## unsupported 8-cation-layer HfO₂ (100) slab cleaved from the tetragonal P42/nmc phase, indices w.r.t. 3.6×3.6×5.2 Å cell, 2×1 in-plane repeat, clean
one-shot HSE06 on r²SCAN+rVV10 orbitals and geometries results
remark: not checked against measurements
energy of the parent bulk crystal relative to the bulk monoclinic (P21/c) phase: 155.5 meV per cation